DFT (r2SCAN) gives BaCu2InSe3S (Cm) a shortest distance from Ba to its first shell of neighbours of 3.170 Å and a longest distance from Ba to its first shell of neighbours of 3.358 Å.

HSE06+BSE predicts that C2MgN2Se2 (P21/c) has a binding energy of the lowest direct exciton of 1.217 eV, an energy of the lowest bright exciton of 3.667 eV and a refractive index at 589 nm with excitons of 2.127.

DFT (LDA) predicts that O (Cmcm) (remark: doubtful: it relaxed to a cell whose proportions differ from the given one's by over 8%) has a volume of 10.1 Å³/atom.

hybrid DFT (HSE06) gives VZnHgGa (Amm2) (remark: doubtful: it includes the strain energy of another functional's geometry) an energy relative to the Pmmm order of 9.955 meV/atom.

DFT (r2SCAN) gives ordered Ga2.5Al0.5N2As (Cm) a mean distance from the N site to its 4 nearest neighbours of 2.008 Å.

DFT-PBEsol predicts that ordered In0.75Ga0.25P (R-3m) (under an applied pressure of 3 GPa) has a volume of 18.7 Å³/atom.

DFT-PBEsol predicts that GaSr3 (P4/mmm) has a density of states within about 0.2 eV of the Fermi level of 0.952 states/eV per atom, a shear modulus (Hill average) of 12.18 GPa, a Young's modulus (Hill average) of 30.07 GPa, an elastic constant C11 of 38.68 GPa, an elastic constant C12 of 8.47 GPa and an elastic constant C13 of 12.63 GPa.

hybrid DFT (HSE06) gives NpN2 (Fm-3m) a net moment of 0.33 μB/atom.

TASK gives AlIn5P6 (Pm) (+0.75% equibiaxial strain in (010)) a computed band gap of 2.03 eV.

r2SCAN+D3(BJ) gives cinnabar (mercury(II) sulfide) (P3221) (-1.5% equibiaxial strain in (11-20)) an energy relative to the unstrained cell of 1.941 meV/atom and a mean in-plane stress, positive in tension of -0.836 GPa.

DFT (r2SCAN) predicts that diboron trioxide-II has an energy relative to the P3121 structure of 6.06 meV/atom.

PET-OMat-S+D3(BJ) (machine-learned potential) predicts that SnLa2Cl2 (R-3m) has a bulk modulus of 24 GPa.

DFT (LDA) gives AgCo (R-3m) (under an applied pressure of 8 GPa) a net moment of 0.79 μB/atom.

DFT-PBEsol predicts that Al3Cu3Pt (R3m) has a volume of 13.6 Å³/atom.

hybrid DFT (HSE06) predicts that NbHfS4 (P-3m1) (+1.6% axial strain in the [1-100] direction) has a computed band gap of 0.00 eV.

hybrid DFT (HSE06) predicts that IrNbPb2O6 (Fm-3m) (fixed Ba2NbIrO6 cell) has a computed smallest direct gap of 2.121 eV.

DFT (r2SCAN) gives NiAgF4 (P21/c) (magnetic configuration: parallel) a computed band gap of 0.00 eV.

MS2 gives ordered Mg0.5Zn0.5S (Pmc21) (-1.2% axial strain in the [010] direction) a mean electron mass of 0.24 m_e.

hybrid DFT (HSE06) gives GaCd2LiS4 (I-4) (fixed LiCd2GaSe4 cell) a computed smallest direct gap of 2.512 eV.

mBEEF gives FeV4S4 (I4/m) a density of states within about 0.2 eV of the Fermi level of 0.583 states/eV per atom, a spin polarisation near the Fermi level of 2.82 % and a largest spin moment on one atom of 2.334 μB.

MVS gives C18H10I2N2 (P21/c) a hole mass (harmonic mean over directions) of 2.439 m_e.

DFT (r2SCAN) predicts that HgBe2Te3 (Imm2) has a volume of 26.3 Å³/atom.

DFT (LDA) predicts that InHBr2 (I4/mcm) (remark: doubtful: it relaxed to a cell whose proportions differ from the given one's by over 8%) has a volume of 23.8 Å³/atom.

DFT-PBEsol predicts that CdKRbO2 (I4mm) (+1.5% equibiaxial strain in (001)) has a computed smallest direct gap of 1.663 eV.

DFT (r2SCAN) predicts that PdSc2Si2 (C2/m) (+1.2% axial strain in the [001] direction) has a computed band gap of 0.00 eV.

PET-OMAD-S (machine-learned potential) predicts that ordered ZrTaSe3.5Te0.5 (Pm) (remark: doubtful: it includes the strain energy of another functional's geometry) has an energy of formation of -0.98 eV/atom.

HSE03 gives Re8V (I4/mmm) a density of states within about 0.2 eV of the Fermi level of 0.738 states/eV per atom.

DFT (r2SCAN) predicts that Bi2Ba4S (I4/mmm) (under an applied pressure of 3 GPa) has a hole mass (harmonic mean over directions) of 0.543 m_e.

G0W0+BSE predicts that Cl (elemental chlorine) (Cmce) (under an applied pressure of 1.5 GPa) has a binding energy of the lowest direct exciton of 2.522 eV, an energy of the lowest bright exciton of 5.592 eV and a refractive index at 589 nm with excitons of 1.793.

hybrid DFT (HSE06) predicts that Hg2MgTe3 (Cc) has a computed smallest direct gap of 1.014 eV and a hole mass (harmonic mean over directions) of 0.190 m_e.

DFT (r2SCAN) gives PbNa2GeO4 (I222) a computed band gap of 3.27 eV.

PET-OMat-S (machine-learned potential) gives AlCuNd (P-62m) a volume of 20.7 Å³/atom.